Simulation summary

* gas-phase reaction ZrCl4 → ZrCl3 + Cl: a collision-limit estimate on ωB97M(2)//PBE0-D3(BJ) (remark: not checked against measurements) log10 of an upper bound on the high-pressure rate constant in s⁻¹ (200 °C) -34.9, log10 of an upper bound on the high-pressure rate constant in s⁻¹ (300 °C) -25.8, log10 of an upper bound on the high-pressure rate constant in s⁻¹ (400 °C) -19.4
* gas-phase reaction Nb(nPr)F4 → NbF4 + nPr: a collision-limit estimate on r2SCAN-D4//PBE0-D3(BJ) (remark: not checked against measurements) log10 of an upper bound on the high-pressure rate constant in s⁻¹ (200 °C) -4.0, log10 of an upper bound on the high-pressure rate constant in s⁻¹ (300 °C) 0.2, log10 of an upper bound on the high-pressure rate constant in s⁻¹ (400 °C) 3.1
* the gas-phase reaction WF5(NCO) → WF5 + NCO: a collision-limit estimate on CCSD(T)//PBE0-D3(BJ) (remark: not checked against measurements) log10 of an upper bound on the high-pressure rate constant in s⁻¹ (200 °C) -19.6, log10 of an upper bound on the high-pressure rate constant in s⁻¹ (300 °C) -12.7, log10 of an upper bound on the high-pressure rate constant in s⁻¹ (400 °C) -7.9
* gas-phase reaction BiMe2Et → BiMe2 + Et: a collision-limit estimate on ωB97M(2)//PBE0-D3(BJ) (remark: not checked against measurements) log10 of an upper bound on the high-pressure rate constant in s⁻¹ (200 °C) -3.5, log10 of an upper bound on the high-pressure rate constant in s⁻¹ (300 °C) 0.4, log10 of an upper bound on the high-pressure rate constant in s⁻¹ (400 °C) 3.2
* the gas-phase reaction GeMe3(NSi2H6) → GeMe3 + NSi2H6, NSi2H6: disilylamido: a collision-limit estimate on PBE0-D3(BJ) (remark: not checked against measurements) log10 of an upper bound on the high-pressure rate constant in s⁻¹ (200 °C) -23.6, log10 of an upper bound on the high-pressure rate constant in s⁻¹ (300 °C) -16.1, log10 of an upper bound on the high-pressure rate constant in s⁻¹ (400 °C) -10.8
* gas-phase reaction YCl2I → YCl2 + I: a collision-limit estimate on ωB97M(2)//PBE0-D3(BJ) (remark: not checked against measurements) log10 of an upper bound on the high-pressure rate constant in s⁻¹ (200 °C) -24.2, log10 of an upper bound on the high-pressure rate constant in s⁻¹ (300 °C) -17.2, log10 of an upper bound on the high-pressure rate constant in s⁻¹ (400 °C) -12.2
* gas-phase reaction MoCl5I → MoCl5 + I: a collision-limit estimate on ωB97M(2)//PBE0-D3(BJ) (remark: not checked against measurements; at the collision or kT/h limit) log10 of an upper bound on the high-pressure rate constant in s⁻¹ (200 °C) 13.0
* the gas-phase reaction Zn(NHtBu)2 → Zn(NHtBu) + NHtBu: a collision-limit estimate on CCSD(T)//PBE0-D3(BJ) (remark: not checked against measurements) log10 of an upper bound on the high-pressure rate constant in s⁻¹ (200 °C) -18.2, log10 of an upper bound on the high-pressure rate constant in s⁻¹ (300 °C) -11.5, log10 of an upper bound on the high-pressure rate constant in s⁻¹ (400 °C) -6.7
* gas-phase reaction [Ge(OH)2]2 → 2 Ge(OH)2: a collision-limit estimate on ωB97M-V//PBE0-D3(BJ) (remark: not checked against measurements) log10 of an upper bound on the high-pressure rate constant in s⁻¹ (200 °C) 8.3, log10 of an upper bound on the high-pressure rate constant in s⁻¹ (300 °C) 10.1, log10 of an upper bound on the high-pressure rate constant in s⁻¹ (400 °C) 11.3
* gas-phase reaction Cr(CO)5(PH3) → Cr(CO)4(PH3) + CO: a collision-limit estimate on ωB97M(2)//PBE0-D3(BJ) (remark: not checked against measurements) log10 of an upper bound on the high-pressure rate constant in s⁻¹ (200 °C) -2.0, log10 of an upper bound on the high-pressure rate constant in s⁻¹ (300 °C) 1.7, log10 of an upper bound on the high-pressure rate constant in s⁻¹ (400 °C) 4.2
* gas-phase reaction [GaH2(vinyl)]2 → 2 GaH2(vinyl): a collision-limit estimate on ωB97M-V//PBE0-D3(BJ) (remark: not checked against measurements) log10 of an upper bound on the high-pressure rate constant in s⁻¹ (200 °C) 10.1, log10 of an upper bound on the high-pressure rate constant in s⁻¹ (300 °C) 11.7, log10 of an upper bound on the high-pressure rate constant in s⁻¹ (400 °C) 12.9
* gas-phase reaction BH2(CF3) → BH(CF3) + H: a collision-limit estimate on PBE0-D3(BJ) (remark: not checked against measurements) log10 of an upper bound on the high-pressure rate constant in s⁻¹ (200 °C) -30.7, log10 of an upper bound on the high-pressure rate constant in s⁻¹ (300 °C) -22.4, log10 of an upper bound on the high-pressure rate constant in s⁻¹ (400 °C) -16.5